Simulation summary

When *COOH → *CO2 + *H over Ru(10-15) is calculated with harmonic transition-state theory on RPBE//rev-vdW-DF2, the 200 °C forward rate constant, log10(k/s⁻¹) is 4.0, the 300 °C forward rate constant, log10(k/s⁻¹) is 5.6, the 400 °C forward rate constant, log10(k/s⁻¹) is 6.7 and the log₁₀(k_−1/s⁻¹), reverse step, per site with θ = 1 for each reacting adsorbate, T = 300 °C is 3.3.
When the reaction MoO* → Mo* + O* on Mo(110) precovered with 7.1 C per nm² (1.12 nm² cell) is calculated with harmonic transition-state theory on r²SCAN+rVV10//rev-vdW-DF2 (remark: the same calculation in rev-vdW-DF2 missed its lab check on clean surfaces' barriers; the surface itself rearranges; the layer rearranges into a higher form than its reference, and a lower one may exist; the layer has a lower arrangement that the search missed; the search may have missed a lower arrangement of the layer; may include a further rebuilding of the surface; only an estimate, as no saddle converged), the 200 °C forward rate constant, log10(k/s⁻¹) is 2.9, the 300 °C forward rate constant, log10(k/s⁻¹) is 4.7 and the 400 °C forward rate constant, log10(k/s⁻¹) is 6.0.
We ran harmonic transition-state theory on r²SCAN+rVV10//rev-vdW-DF2 on acac* → CH3C(O)CC(CH3)O* + H* on the Ir(211) surface (acac: acetylacetonate) (remark: the same calculation in rev-vdW-DF2 missed its lab check on barriers) and found that its 200 °C forward rate constant, log10(k/s⁻¹) is 8.1, its 300 °C forward rate constant, log10(k/s⁻¹) is 9.0, its 400 °C forward rate constant, log10(k/s⁻¹) is 9.7 and its log₁₀(k_−1/s⁻¹), reverse step, per site with θ = 1 for each reacting adsorbate, T = 300 °C is 4.2.
We ran harmonic transition-state theory on rev-vdW-DF2 on the dissociation of SiCl2OC(CH3)(CHC(CH3)(O))* into SiClOC(CH3)(CHC(CH3)(O))* and Cl* on Si-terminated PtSi(011) (lattice parameters b < a < c) (remark: this method missed its lab check on barriers; the barrier may be far too high, as the path may not begin at the reactant's lowest pose) and found that its 200 °C forward rate constant, log10(k/s⁻¹) is 8.4, its 300 °C forward rate constant, log10(k/s⁻¹) is 9.1, its 400 °C forward rate constant, log10(k/s⁻¹) is 9.6 and its log₁₀(k_−1/s⁻¹), reverse step, per site with θ = 1 for each reacting adsorbate, T = 300 °C is 5.9.
We ran harmonic transition-state theory on r²SCAN+rVV10//rev-vdW-DF2 on the Cu(111) surface step *Cu(acac)2 → *Cu(CH3C(O)CHC(CH2)O)(acac) + *H (acac: acetylacetonate) (remark: the same calculation in rev-vdW-DF2 missed its lab check on barriers) and found that its 200 °C forward rate constant, log10(k/s⁻¹) is 3.5, its 300 °C forward rate constant, log10(k/s⁻¹) is 5.0, its 400 °C forward rate constant, log10(k/s⁻¹) is 6.0, its log₁₀(k_−1/s⁻¹), reverse step, per site with θ = 1 for each reacting adsorbate, T = 300 °C is 3.6 and its log10 of the reactive sticking probability at 300 °C is 0.0.
When *CH3C(CH2)NH2 → *CH3C(CH)NH2 + *H over Rh(111) is calculated with harmonic transition-state theory on optB88-vdW//rev-vdW-DF2 (remark: the same calculation in rev-vdW-DF2 missed its lab check on barriers), the 200 °C forward rate constant, log10(k/s⁻¹) is 9.0, the 300 °C forward rate constant, log10(k/s⁻¹) is 9.7, the 400 °C forward rate constant, log10(k/s⁻¹) is 10.2, the log₁₀(k_−1/s⁻¹), reverse step, per site with θ = 1 for each reacting adsorbate, T = 300 °C is 7.8 and the log10 of the reactive sticking probability at 300 °C is 0.0.